Formula; Space group; System; Method; Remark; Result
LiAgAlGaS4; I-4; -; LAK; -; mean atomic volume 21.1 Å^3/atom
Ra2SeF2; I4/mmm; -; DFT (r2SCAN); -; "lowest zone-center optical phonon frequency (negative if imaginary) 56.39 cm⁻¹; average high-frequency dielectric constant 3.757; long-wavelength index of refraction (isotropic average) 1.938; optical birefringence (extraordinary minus ordinary) -0.123"
ScInGaN3; P3m1; at 6 GPa; QSGW; -; calculated E_g 3.30 eV
orthorhombic perovskite strontium zirconate; Pnma; -; DFT (PBEsol); -; calculated E_g^dir 3.782 eV
MnTaGaC; P-3m1; -; rev-vdW-DF2; doubtful: it includes the strain energy of another functional's geometry; formation energy per atom -0.34 eV per atom
ZnAlNO; Pca21; -; DFT (PBEsol); -; low-frequency dielectric constant 9.2
Ca2PtRh3; R-3m; -; PET-OMat-S (machine-learned potential); -; "G_H 59.18 GPa; isotropic Young's modulus in the Voigt–Reuss–Hill (VRH) scheme 153.9 GPa; single-crystal elastic constant C11 205.5 GPa; single-crystal elastic constant C12 90.11 GPa; single-crystal elastic constant C13 85.79 GPa; single-crystal elastic constant C33 222.0 GPa"
SrCuFeB2; I-4m2; -; hybrid DFT (HSE06); -; net magnetization 0.44 μB/atom
TiAl3N4; Pm-3m; -; DFT (r2SCAN); -; "D_calc 4.428 g/cc; mean NN distance 2.054 Å; lattice parameter along the a axis 4.108 Å; average distance between Al and its 6 nearest neighbours 2.054 Å; average distance between Ti and its 6 nearest neighbours 2.054 Å"
TiPd7; I4/mmm; +1.2% biaxial strain in the (100) plane; EAM (force field); -; mean atomic volume 15.3 Å^3/atom
CdPb3S3Se; R3m; -; WC; -; calculated E_g^dir 0.489 eV
Rb4TeSeS4; Cm; -; r2SCAN+D3(BJ); -; average electron effective mass 0.59 m_0
LuRhAu2; P4/mmm; -; PET-OMat-S (machine-learned potential); -; lowest zone-center optical phonon frequency (negative if imaginary) 92.49 cm⁻¹
ZnCdSn2Sb4; I-4; -; DFT (r2SCAN); -; mean atomic volume 33.2 Å^3/atom
BaSrSbF; P4/nmm; -; DFT (PBEsol); -; compression modulus 30 GPa
TiNbWN3; Cm; -; DFT (r2SCAN); -; mean atomic volume 10.2 Å^3/atom